DFT results

According to r2SCAN+rVV10, the (010) surface plane of Ca<sub>3</sub>Al<sub>2</sub>Si<sub>2</sub> (Immm) (6.7 Å thick film) has a mean density of states in a window of roughly ±0.2 eV centred on E<sub>F</sub> of 0.521 states/eV per atom. At the PBEsol level, the (100) surface of TaMo6 (I4/mmm) (7.9 Å film) shows a mean density of states in a window of roughly ±0.2 eV centred on E<sub>F</sub> of 1.162 states/eV per atom. At the HSE06 level, the (010) surface plane of Nb<sub>2</sub>WTiO<sub>8</sub> (Cmmm) (6.9 Å thick film) shows a mean density of states in a window of roughly ±0.2 eV centred on E<sub>F</sub> of 0.236 states/eV per atom. At the MS-B86bl level, a (111) film of Sr<sub>2</sub>Rh (thickness ≈ 8 Å) shows a mean density of states in a window of roughly ±0.2 eV centred on E<sub>F</sub> of 1.003 states/eV per atom. At the r2SCAN level, the (110) surface of Ba2SrCa (P4mm) (6.8 Å film) (remark: doubtful) shows a mean density of states in a window of roughly ±0.2 eV centred on E<sub>F</sub> of 1.498 states/eV per atom. According to r2SCAN, the (100) surface plane of MgIrP (Pnma) (12.7 Å thick film) (remark: doubtful) has a mean density of states in a window of roughly ±0.2 eV centred on E<sub>F</sub> of 0.375 states/eV per atom. At the PBEsol level, Hf<sub>2</sub>CrN<sub>3</sub> (Immm) shows a mean density of states in a window of roughly ±0.2 eV centred on E<sub>F</sub> of 0.305 states/eV per atom, a spin polarisation near the Fermi level of -24.68 %, a Voigt–Reuss–Hill shear modulus of 148.6 GPa, an aggregate Young's modulus Y (VRH) of 375.2 GPa, a largest local spin magnetic moment μ<sub>spin</sub> of 2.146 μB and a ν (Hill average) of 0.262. According to PBEsol, the (110) surface plane of Mn<sub>2</sub>NiAl<sub>3</sub> (P4/mmm) (5.9 Å thick film) has a mean density of states in a window of roughly ±0.2 eV centred on E<sub>F</sub> of 0.786 states/eV per atom and a largest local spin magnetic moment μ<sub>spin</sub> of 2.916 μB. At the HSE06 level, the (110) surface plane of Zr<sub>2</sub>ZnIn (P4/mmm) (8.6 Å thick film) shows a mean density of states in a window of roughly ±0.2 eV centred on E<sub>F</sub> of 0.785 states/eV per atom. At the r2SCAN level, the (110) surface plane of TiWMoAl (F-43m) (4.4 Å thick film) shows a mean density of states in a window of roughly ±0.2 eV centred on E<sub>F</sub> of 1.019 states/eV per atom. At the rMS-RPBEl level, the (100) surface plane of BaZn<sub>2</sub>AlSn (I4mm) (9.2 Å thick film) shows a mean density of states in a window of roughly ±0.2 eV centred on E<sub>F</sub> of 0.434 states/eV per atom. At the r2SCAN-L level, a (110) film of TaNiGa (thickness ≈ 12 Å) shows a mean density of states in a window of roughly ±0.2 eV centred on E<sub>F</sub> of 0.615 states/eV per atom. According to WC, Sc<sub>2</sub>FeAg (P4/mmm) has a mean density of states in a window of roughly ±0.2 eV centred on E<sub>F</sub> of 0.555 states/eV per atom and a mean magnitude of the group velocity on the Fermi surface of 4.335 10⁵ m/s. According to WC, the (001) surface plane of Pt<sub>3</sub>Sn<sub>4</sub> (C2/m) (16.2 Å thick film) has a mean density of states in a window of roughly ±0.2 eV centred on E<sub>F</sub> of 0.453 states/eV per atom. According to PBEsol, the (010) surface plane of iridium monosilicide (P2<sub>1</sub>/c) (11.4 Å thick film) has a mean density of states in a window of roughly ±0.2 eV centred on E<sub>F</sub> of 0.317 states/eV per atom. According to r2SCAN, the (100) surface plane of Sc<sub>2</sub>MoGa<sub>5</sub> (I4mm) (9.2 Å thick film) has a mean density of states in a window of roughly ±0.2 eV centred on E<sub>F</sub> of 0.554 states/eV per atom. According to r2SCAN+SOC, the (110) surface plane of VRu<sub>2</sub>Zn (Fm-3m) (8.4 Å thick film) has a mean density of states in a window of roughly ±0.2 eV centred on E<sub>F</sub> of 0.700 states/eV per atom. At the r2SCAN+rVV10 level, the (11-20) surface of Sr2NiCu3Si2 (P3m1) (10.2 Å film) shows a mean density of states in a window of roughly ±0.2 eV centred on E<sub>F</sub> of 0.447 states/eV per atom. According to r2SCAN, the (100) surface plane of Cu<sub>2</sub>BSe<sub>3</sub> (Cmc2<sub>1</sub>) (5.5 Å thick film) has a mean density of states in a window of roughly ±0.2 eV centred on E<sub>F</sub> of 0.692 states/eV per atom. At the HSE06 level, the (110) surface plane of Ba<sub>2</sub>AuCu (Fm-3m) (5.5 Å thick film) (remark: doubtful) shows a mean density of states in a window of roughly ±0.2 eV centred on E<sub>F</sub> of 0.711 states/eV per atom. According to r2SCAN, the (100) surface plane of Rh<sub>5</sub>Ge<sub>3</sub> (Pbam) (8.1 Å thick film) has a mean density of states in a window of roughly ±0.2 eV centred on E<sub>F</sub> of 0.721 states/eV per atom. At the HSE06 level, the (101) surface of Hf5Co4Pd (P4/mmm) (9.2 Å film) shows a mean density of states in a window of roughly ±0.2 eV centred on E<sub>F</sub> of 0.392 states/eV per atom, a spin polarisation near the Fermi level of 39.41 % and a largest local spin magnetic moment μ<sub>spin</sub> of 1.811 μB. At the PBEsol level, the (100) surface plane of MgTiNi (P4/nmm) (6.0 Å thick film) shows a mean density of states in a window of roughly ±0.2 eV centred on E<sub>F</sub> of 0.761 states/eV per atom. According to PBEsol, the (100) surface plane of Fe<sub>8</sub>Zn (I4/mmm) (8.4 Å thick film) has a mean density of states in a window of roughly ±0.2 eV centred on E<sub>F</sub> of 1.004 states/eV per atom, a spin polarisation near the Fermi level of -22.54 % and a largest local spin magnetic moment μ<sub>spin</sub> of 2.882 μB. According to HSEsol, a sheet of HfZrNbS<sub>6</sub> (P312) (2 layers thick) has a mean density of states in a window of roughly ±0.2 eV centred on E<sub>F</sub> of 0.392 states/eV per atom. According to r2SCAN, a (110) film of WMoGe4 (about 9 Å thick, with Ti for the outermost Mo) has a mean density of states in a window of roughly ±0.2 eV centred on E<sub>F</sub> of 0.682 states/eV per atom. At the PBEsol level, the (110) surface plane of CoFe (Pm-3m) (4.0 Å thick film) shows a mean density of states in a window of roughly ±0.2 eV centred on E<sub>F</sub> of 0.804 states/eV per atom, a spin polarisation near the Fermi level of -53.78 %, a largest local spin magnetic moment μ<sub>spin</sub> of 2.796 μB, a magnetocrystalline anisotropy energy (positive for an easy axis) of 0.023 meV atom⁻¹, a MAE per unit area of the film (positive for easy axis) of 0.133 mJ/m² and an orbital magnetic moment of the most magnetic element of 0.056 μB. At the PBEsol level, a (11-20)-oriented surface of trigonal ordered K₀.₅Na₀.₅CdSb (P-3m1, trigonal) (7.2 Å film) shows a mean density of states in a window of roughly ±0.2 eV centred on E<sub>F</sub> of 0.059 states/eV per atom. At the r2SCAN level, MgHf<sub>4</sub>In<sub>5</sub> (P4/mmm) shows a mean density of states in a window of roughly ±0.2 eV centred on E<sub>F</sub> of 0.468 states/eV per atom. At the LDA level, NbNi<sub>3</sub> (P6<sub>3</sub>/mmc) shows a mean density of states in a window of roughly ±0.2 eV centred on E<sub>F</sub> of 0.560 states/eV per atom. According to PBEsol, the (11-20) surface plane of β-niobium hemicarbide (10.8 Å thick film) has a mean density of states in a window of roughly ±0.2 eV centred on E<sub>F</sub> of 0.707 states/eV per atom. At the HISS level, the (0001) surface of Au2Ga2Sn (P63/mmc) (12.8 Å film) (remark: doubtful) shows a mean density of states in a window of roughly ±0.2 eV centred on E<sub>F</sub> of 0.349 states/eV per atom.